(111)-oriented K₃LaF₆ surface (Ia3̄, #206) / r²SCAN+rVV10 / E_vac − E_VBM: 7.5 eV
NaIn7As6Te2 (P-4m2), (001) surface / r2SCAN meta-GGA / E_vac − E_VBM: 2.8 eV
(010)-oriented Ga₂BAs₃ surface (Cc, #9) / r2SCAN meta-GGA / E_vac − E_VBM: 5.1 eV
(0001)-oriented Cs₄Hf₅O₁₂ surface (P3̄m1, #164) / r²SCAN+rVV10 / E_vac − E_VBM: 4.2 eV
(101̄1)-oriented alpha-quartz BeF₂ surface / r²SCAN+rVV10 / E_vac − E_VBM: 9.4 eV
chalcopyrite LiGaTe2 (I-42d), (110) surface / r²SCAN+rVV10 / E_vac − E_VBM: 5.8 eV
(0001)-oriented LiHoS₂ surface (R3̄m, #166) / r2SCAN meta-GGA (remark: 4f levels left out) / E_vac − E_VBM: 4.9 eV
(010)-oriented BaBiO₂Cl surface (Cmcm, #63) / r2SCAN meta-GGA / E_vac − E_VBM: 6.0 eV
(101)-oriented Ti₂(CN₂)N₂ surface (Immm, #71) / r2SCAN meta-GGA / E_vac − E_VBM: 6.0 eV
(110)-oriented SrLa₂Cu₂O₇ surface (I4mm, #107) / r2SCAN meta-GGA / E_vac − E_VBM: 5.5 eV
(110)-oriented Li₂Mg₃F₈ surface (P4₃2₁2, #96) / r²SCAN+rVV10 / E_vac − E_VBM: 8.8 eV
(212)-oriented CaHf₄O₉ surface (P1̄, #2) / r2SCAN meta-GGA / E_vac − E_VBM: 6.7 eV
(101̄)-oriented Rb₂HgI₂Cl₂ surface (P2₁/m, #11) / r²SCAN+rVV10 / E_vac − E_VBM: 5.9 eV
(0001)-oriented Ca₂AsI surface (R3̄m, #166) / r2SCAN meta-GGA / E_vac − E_VBM: 5.0 eV
(111)-oriented Ac₂O₃ surface (Ia3̄, #206) / r²SCAN+rVV10 / E_vac − E_VBM: 4.4 eV
(103)-oriented BaAu₂O₂ surface (I4₁/amd, #141) / r²SCAN+rVV10 / E_vac − E_VBM: 4.5 eV
(010)-oriented HfGeO₄ surface (P2₁/c, #14) / r2SCAN meta-GGA / E_vac − E_VBM: 7.7 eV
(112̄0)-oriented Be₂₇PoS₂₆ surface (R3m, #160) / r2SCAN meta-GGA / E_vac − E_VBM: 5.1 eV
(0001)-oriented La₂BeGeO₆ surface (R3̄, #148) / r2SCAN meta-GGA / E_vac − E_VBM: 4.8 eV
(100)-oriented NaAg₃HfTe₄ surface (P4̄3m, #215) / r2SCAN meta-GGA / E_vac − E_VBM: 4.4 eV
(011̄2)-oriented AuCrO₂ surface (R3̄m, #166) / r2SCAN meta-GGA / E_vac − E_VBM: 4.7 eV
Li3BiZn2O6 (C2/m), (11-1) surface / r²SCAN+rVV10 / E_vac − E_VBM: 6.5 eV
FeVO4 (Cmcm), (011) surface / r²SCAN+U / E_vac − E_VBM: 7.9 eV
(100)-oriented NaAlGeO₄ surface (I4̄, #82) / r2SCAN meta-GGA / E_vac − E_VBM: 5.6 eV
Mg2Hf3O8 (P63mc), (10-10) surface / r2SCAN meta-GGA / E_vac − E_VBM: 6.9 eV
TiO(SO4) (Pnma), (101) surface / r2SCAN meta-GGA / E_vac − E_VBM: 8.9 eV
(0001)-oriented MoSi₂P₄ surface (R3m, #160) / r2SCAN meta-GGA / E_vac − E_VBM: 5.4 eV
(001)-oriented YCu₃O₆ surface (C2/m, #12) / r²SCAN+U+rVV10 / E_vac − E_VBM: 6.4 eV
(100)-oriented LiNbSeS surface (Pnma, #62) / r²SCAN+rVV10 / E_vac − E_VBM: 2.3 eV
(0001)-oriented CsDyS₂ surface (P6₃/mmc, #194) / r²SCAN+rVV10 (remark: 4f levels left out) / E_vac − E_VBM: 1.9 eV
(001)-oriented Rb₄NaVWO₄F₈ surface (P2₁/m, #11) / r²SCAN+rVV10 / E_vac − E_VBM: 5.9 eV
(101̄1)-oriented CaMn₂P₂ surface (P3̄m1, #164) / r2SCAN meta-GGA / E_vac − E_VBM: 3.9 eV